## NbMnPt14 [P4/mmm], aluminum substitutional on platinum (site 1 of 5), 1 in every 28 substituted
optPBE-vdW results
remark: doubtful: it includes the strain energy of another functional's geometry
substitution energy: -2.7 eV

## B2 RuAl [Pm-3m], Lu substituting for Ru, 1 in 16
DFT (PBEsol) results
substitution energy: 1.0 eV

## VMoN2 [P-6m2], Sb substituting for V, 1 in 9
DFT (PBEsol) results
substitution energy: 6.9 eV

## Mg3N2 [Ia-3], Ge substituting for N (site 2 of 2), 1 in 16
mBEEF results
substitution energy: 5.7 eV

## CuNb2Se6, Sb substituting for Se (site 2 of 3) in a sheet, 1 in 18
mBEEF results
remark: doubtful: it includes the strain energy of another functional's geometry
substitution energy: 1.3 eV

## Rb2MnCl4 [I4/mmm], bromine substitutional on chlorine (next to 1 Mn), 1 in every 16 substituted
hybrid DFT (HSE06) results
substitution energy: 0.3 eV

## MgCd2SSe2 [Cm], bromine substitutional on selenium (site 4 of 4), 1 in every 12 substituted
hybrid DFT (HSE06) results
remark: doubtful: it includes the strain energy of another functional's geometry
substitution energy: 1.2 eV

## KTlI2 [R-3m], lead substitutional on thallium, 1 in every 7 substituted
rVV10 results
remark: doubtful: it includes the strain energy of another functional's geometry
substitution energy: 1.7 eV

## Rb2NaAsF6 [Fm-3m], cadmium substitutional on sodium, 1 in every 4 substituted
PET-OMat-S (machine-learned potential) results
substitution energy: 3.3 eV

## RuAl2 [I4/mmm], magnesium substitutional on aluminum, 1 in every 18 substituted
SevenNet-0 (machine-learned potential) results
substitution energy: 0.9 eV

## ordered TaW0.5Mo0.5S4 [Imm2], oxygen substitutional on sulfur (site 3 of 4), 1 in every 16 substituted
HSE06+D3(BJ) results
substitution energy: -1.7 eV

## Ge2SbTe4 [P-1], I substituting for Te (5-fold site), 1 in 20
PET-OMat-S (machine-learned potential) results
substitution energy: -0.7 eV

## NiSi2 [I4/mmm], Al substituting for Ni, under -0.75% of biaxial strain in the (001) plane, 1 in 8
DFT-LDA results
substitution energy: 3.0 eV

## Al2BAs3 [I-4m2], Ga substituting for B, 1 in 5
PET-OMat-S (machine-learned potential) results
substitution energy: -2.0 eV

## NiCuSn2 [P-3m1], Pb substituting for Sn, 1 in 18
hybrid DFT (HSE06) results
substitution energy: 0.5 eV

## Ba2SrPd4Bi3 [C222], lead substitutional on bismuth (5-fold site), 1 in every 9 substituted
hybrid DFT (HSE06) results
substitution energy: 0.4 eV

## Ca3LaPt8 [Cm], strontium substitutional on calcium (next to 4 Ca and 12 Pt), 1 in every 9 substituted
DFT (r2SCAN) results
substitution energy: 0.3 eV

## Mg3MnN3 [Cmcm], P substituting for N (6-fold site), 1 in 12
DFT (r2SCAN) results
substitution energy: 2.6 eV

## ordered Cd0.25Zn0.75O [P21], arsenic substitutional on oxygen (site 1 of 4), 1 in every 16 substituted
DFT (r2SCAN) results
substitution energy: 5.2 eV

## Ga2Te5 [I4/m], molybdenum substitutional on gallium, 1 in every 8 substituted
DFT (PBEsol) results
substitution energy: 2.8 eV

## ScCu9Ga2 [R-3m], indium substitutional on gallium, 1 in every 8 substituted
DFT (PBEsol) results
substitution energy: -0.1 eV

## Ba5Ga5Si [P-6m2], antimony substitutional on silicon, 1 in every 4 substituted
hybrid DFT (HSE06) results
remark: doubtful
substitution energy: -2.3 eV

## Hf4ZnGeC2 [P-6m2], Sc substituting for Hf (site 2 of 2), 1 in 16
r²SCAN+D3(BJ) results
substitution energy: 0.2 eV

## ZnGa2S4 [P-42m], phosphorus substitutional on sulfur, 1 in every 16 substituted
DFT (r2SCAN) results
substitution energy: 2.0 eV